Computed values

CdHg3ZnSe5 (space group Imm2)
functional: GGA-PBEsol
V/N: 27.3 Å3/atom

Fe4Ir4Mn4AlGa3 (space group P-43m)
functional: MACE-MPA-0 (machine-learned potential)
V/N: 13.5 Å3/atom

MoWIn2O8 (space group P-1)
functional: r²SCAN
V/N: 12.2 Å3/atom

TaNiPdAu (space group F222)
functional: GGA-PBEsol
V/N: 14.6 Å3/atom

Nb3Mo (space group Fmmm)
functional: SG4
V/N: 16.8 Å3/atom

Pt2SSe3 (space group Pm)
functional: rVV10
V/N: 21.2 Å3/atom

Ba3Ag3AlCd2Ge6 (space group F222)
functional: GGA-PBEsol
remark: doubtful: it relaxed to a cell whose proportions differ from the given one's by over 8%
V/N: 22.7 Å3/atom

CoIrCu4In6 (space group C2/m)
functional: r²SCAN+rVV10
V/N: 16.0 Å3/atom